Computed values

r2SCAN meta-GGA predicts that Co1 Ge1 Rh1 Ti1 [F4̄3m] has an intraband plasma frequency of 0.95 eV, a v_F,rms of 1.85 ×10⁵ m/s, a resistivity–mean free path product (ρλ) of 109 ×10⁻¹⁶ Ω m² and a transport spin polarization of 100 %.
r2SCAN meta-GGA predicts that Zr3IrCu2 [Cmmm] has an intraband plasma frequency of 4.01 eV, a v_F,rms of 3.59 ×10⁵ m/s, a resistivity–mean free path product (ρλ) of 12.3 ×10⁻¹⁶ Ω m², a ħω_p,min of 3.02 eV, a largest principal value of ω_p of 4.63 eV and a ρ × λ (best axis) of 9.76 ×10⁻¹⁶ Ω m².
r2SCAN meta-GGA predicts that Ag2 Ca1 Zn2 [I4/mmm] has an intraband plasma frequency of 6.38 eV, a v_F,rms of 8.80 ×10⁵ m/s, a resistivity–mean free path product (ρλ) of 11.2 ×10⁻¹⁶ Ω m², a ħω_p,min of 6.35 eV, a largest principal value of ω_p of 6.44 eV and a ρ × λ (best axis) of 11.1 ×10⁻¹⁶ Ω m².
r2SCAN meta-GGA gives Mg1 Ni1 Pd1 Zn1 [I4̄m2] an intraband plasma frequency of 6.45 eV, a v_F,rms of 9.50 ×10⁵ m/s, a resistivity–mean free path product (ρλ) of 11.4 ×10⁻¹⁶ Ω m², a ħω_p,min of 5.45 eV, a largest principal value of ω_p of 8.09 eV and a ρ × λ (best axis) of 7.23 ×10⁻¹⁶ Ω m².
r2SCAN meta-GGA gives Ba2Sr7 [P-3m1] an intraband plasma frequency of 1.64 eV, a v_F,rms of 3.13 ×10⁵ m/s, a resistivity–mean free path product (ρλ) of 62.8 ×10⁻¹⁶ Ω m², a ħω_p,min of 1.62 eV, a largest principal value of ω_p of 1.68 eV and a ρ × λ (best axis) of 62.3 ×10⁻¹⁶ Ω m².
r2SCAN meta-GGA predicts that Fe8 Mn1 Sc3 [R3m] has an intraband plasma frequency of 2.88 eV, a v_F,rms of 2.02 ×10⁵ m/s, a resistivity–mean free path product (ρλ) of 15.0 ×10⁻¹⁶ Ω m², a ħω_p,min of 2.63 eV, a largest principal value of ω_p of 3.00 eV and a ρ × λ (best axis) of 14.7 ×10⁻¹⁶ Ω m².
r2SCAN+U gives Cu1 O4 Rh1 Zn1 [Imma] an intraband plasma frequency of 1.32 eV, a v_F,rms of 1.59 ×10⁵ m/s, a resistivity–mean free path product (ρλ) of 46.9 ×10⁻¹⁶ Ω m², a ħω_p,min of 0.98 eV, a largest principal value of ω_p of 1.78 eV and a ρ × λ (best axis) of 25.4 ×10⁻¹⁶ Ω m².
r2SCAN meta-GGA gives Al1 Nb4 Ta1 [C2/m] an intraband plasma frequency of 4.22 eV, a v_F,rms of 4.14 ×10⁵ m/s, a resistivity–mean free path product (ρλ) of 12.4 ×10⁻¹⁶ Ω m², a ħω_p,min of 3.16 eV, a largest principal value of ω_p of 5.05 eV and a ρ × λ (best axis) of 8.91 ×10⁻¹⁶ Ω m².